Task: estimate the LDA result for Nb2TiVO8 (Cm).
Answer: total magnetic moment per atom 0.18 Bohr magnetons per atom

Task: estimate the PBE result for V$_{3}$Al$_{9}$Ge (#194).
Answer: total magnetic moment per atom 0.00 Bohr magnetons per atom

Q: What does PBEsol give for NbV$_{3}$O$_{8}$ (#65)?
A: The total magnetic moment per atom is 0.33 Bohr magnetons per atom.

Q: What does PBEsol give for LiCoO2 (P4/mmm)?
A: The total magnetic moment per atom is 0.54 Bohr magnetons per atom.

Q: What does PBE+U give for CaCdCr2O6 (Pmc21)?
A: The total magnetic moment per atom is 0.40 Bohr magnetons per atom.

Q: What does LDA give for LiMn$_{4}$O$_{8}$ (#166) (+2% [0001] uniaxial strain)?
A: The total magnetic moment per atom is 0.85 Bohr magnetons per atom.

Task: estimate the r2SCAN result for ScMn$_{2}$SbO$_{6}$ (#225) (remark: not the ground state).
Answer: total magnetic moment per atom 1.00 Bohr magnetons per atom

Q: What does PBE give for TiFe$_{6}$Ge$_{6}$ (#191)?
A: The total magnetic moment per atom is 0.00 Bohr magnetons per atom.

Task: estimate the LDA result for CoCu (#65).
Answer: total magnetic moment per atom 0.74 Bohr magnetons per atom

Q: What does PBEsol give for CoAgAl2 (P4/mmm) (spins alternating (110) planes)?
A: The total magnetic moment per atom is 0.00 Bohr magnetons per atom.

Q: What does PBEsol give for HfCrC2 (R-3m)?
A: The total magnetic moment per atom is 0.36 Bohr magnetons per atom.

Task: estimate the LAK result for FeRhGe (P-62m) (+4.5% shear strain between [11-20] and [1-100]).
Answer: total magnetic moment per atom 1.02 Bohr magnetons per atom

Task: estimate the rSCAN result for Co$_{3}$Pt$_{2}$Pd$_{3}$ (#99).
Answer: total magnetic moment per atom 0.97 Bohr magnetons per atom

Q: What does optB88-vdW give for Fe6PdNi (P4/mmm) (-4.5% biaxial strain in the (001) plane, other dimensions held)?
A: The total magnetic moment per atom is 1.85 Bohr magnetons per atom.

Q: What does PBEsol give for CoCu$_{2}$Ni (#156)?
A: The total magnetic moment per atom is 0.53 Bohr magnetons per atom.

Task: estimate the LDA result for Cs2MnSe2 (Ibam) (on the lattice of Cs2MnTe2).
Answer: total magnetic moment per atom 1.00 Bohr magnetons per atom

Task: estimate the PBE result for NaGdSSe (R3m).
Answer: total magnetic moment per atom 1.75 Bohr magnetons per atom

Task: estimate the rSCAN result for trirutile CoSb$_{2}$O$_{6}$.
Answer: total magnetic moment per atom 0.33 Bohr magnetons per atom

Q: What does PBEsol give for Ti$_{2}$Pb$_{3}$C$_{3}$Sn$_{2}$ (#160)?
A: The total magnetic moment per atom is 0.22 Bohr magnetons per atom.

Q: What does r2SCAN+D3(BJ) give for NdAuPb (P63/mmc)?
A: The total magnetic moment per atom is 1.27 Bohr magnetons per atom.

Q: What does LDA give for Ca2OsO4 (Cmce)?
A: The total magnetic moment per atom is 0.00 Bohr magnetons per atom.

Q: What does r2SCAN give for MnFeNi$_{2}$ (#47) (+2% (001) biaxial strain)?
A: The total magnetic moment per atom is 0.00 Bohr magnetons per atom.

Task: estimate the PBE+U result for Ba4NiRe2O12 (R3m).
Answer: total magnetic moment per atom 0.10 Bohr magnetons per atom

Q: What does LDA give for VSnS$_{4}$ (#65) (P = 2 GPa)?
A: The total magnetic moment per atom is 0.15 Bohr magnetons per atom.

Q: What does PBEsol give for FePd$_{3}$B$_{4}$ (#6)?
A: The total magnetic moment per atom is 0.12 Bohr magnetons per atom.

Task: estimate the r2SCAN result for K$_{6}$Cr$_{2}$O$_{7}$ (#14).
Answer: total magnetic moment per atom 0.00 Bohr magnetons per atom

Q: What does PBEsol give for RuCuCo (#156)?
A: The total magnetic moment per atom is 0.00 Bohr magnetons per atom.

Q: What does PBEsol give for RuCo$_{3}$Si$_{4}$ (#146) (+1.8% [1$\bar{1}$00]/[0001] shear strain)?
A: The total magnetic moment per atom is 0.10 Bohr magnetons per atom.

Task: estimate the RPBE result for Ti$_{4}$Co$_{5}$Ni (#123) (remark: doubtful).
Answer: total magnetic moment per atom 0.38 Bohr magnetons per atom

Q: What does PBE+U give for CsK3Mn2F12 (P-4m2)?
A: The total magnetic moment per atom is 0.33 Bohr magnetons per atom.

Q: What does PBE give for Sr$_{2}$CrVO$_{6}$ (#123) (P4/mmm atomic arrangement with 33% mixed pairs)?
A: The total magnetic moment per atom is 0.22 Bohr magnetons per atom.

Task: estimate the LDA result for a sheet of VSeTe (using the MoSeTe cell parameters).
Answer: total magnetic moment per atom 0.22 Bohr magnetons per atom